Computed values

Compound, Space group, Theory, Result
tetragonal LaSnC, "P4/nmm, #129", DFT-PBEsol, product of resistivity and electron mean free path along the c direction 26.70 10⁻¹⁶ Ω m²
tetragonal In4NPAs2, "I-4, #82", DFT (r2SCAN), atomic volume 23.9 Å³ per atom